First-principles data

| compound | system | method | remark | core-level O 1s binding energy (from the vacuum level of the adsorbate-free surface, calibrated to one measured line) [eV] | core-level O 1s binding-energy shift (relative to the substrate's own line) [eV] |
|---|---|---|---|---|---|
| amorphous Al2O3 surface at a coverage of 7.2 OH per nm² | surface O atom (bonded to H and Al, and to In of the adsorbate; 0.1 Å below the adsorbate-free surface's top heavy atom) beside reacted InMe3 (split into C2H6In (on O) and CH3 (on Al)), adsorbate coverage of 0.90 per nm² | HSE06 ΔSCF on r2SCAN+rVV10 geometries | its lab check passed, but had no case like this; one small patch, and a learned potential made the glass; the surface is metastable, as it has a lower form; other products may be lower | 537.42 | 1.43 |
| bare bixbyite Y2O3(111) | O atom (in ClMoO2; bonded to Mo) of reacted MoO2Cl2 (split into ClMoO2 (on O and Y) and Cl (on Y)), coverage 0.52 per nm² | HSE06 ΔSCF on r2SCAN+rVV10 geometries | its lab check passed, but had no case like this; other products may be lower | 535.64 | 1.89 |